DFT results

rhombohedral LuGaAl₂O₆ in R3, (101̄0)-plane biaxial strain: +2.4%; HSE06@PBE; theoretical band gap: 5.16 eV
rhombohedral Ru₂Ir₂Co in R3m, under uniaxial strain of +4.5% in the [0001] direction; DFT (PBEsol); theoretical band gap: 0.00 eV
monoclinic AlB₃N₄ in C2/m; PBE0@PBE; theoretical smallest direct gap: 4.793 eV
monoclinic Li₂TaNbO₆ in C2; DFT (r2SCAN); lattice constant a: 5.050 Å; lattice constant b: 9.628 Å; lattice constant c: 5.038 Å; density: 5.327 g/cm³; mean distance to the nearest neighbour: 1.980 Å; β of the conventional cell: 102.4 °